We ran r2SCAN on Fe replacing Cd in wurtzite cadmium(II) selenide (site fraction 1/18) (remark: doubtful: the moment doesn't fit the electron count, so bands are partly filled on this k-mesh) and found that its net spin magnetization integrated over the cell is 4.115 μ_B and its maximum site-projected spin moment is 3.499 μ_B.
We ran r2SCAN on neutral antisite Na on the Sn sublattice (6-fold site) in KNaSn<sub>2</sub>Cl<sub>6</sub> (R3) (calculated in a cell of 30 atoms) and found that its net spin magnetization integrated over the cell is 1 μ_B and its maximum site-projected spin moment is 0.289 μ_B.
When Re replacing Li in lithia (Li<sub>2</sub>O) (Fm-3m) (doped with 2.5% rhenium) is calculated with MS1, the net spin magnetization integrated over the cell is 2 μ_B and the maximum site-projected spin moment is 1.601 μ_B.
When a neutral K-on-Ca antisite in K2CaSnO4 (P2/m) (32-atom cell) is calculated with r²SCAN+D3(BJ), the net spin magnetization integrated over the cell is 1 μ_B and the maximum site-projected spin moment is 0.175 μ_B.